First-principles data

rhombohedral LaAlO<sub>3</sub>, Ar<sub>i</sub> | DD-RSH-CAM | distance from the Ar atom to its nearest neighbour, Al (charge +2): 2.25 Å | distance from the Ar atom to its nearest neighbour, O (charge 0): 2.32 Å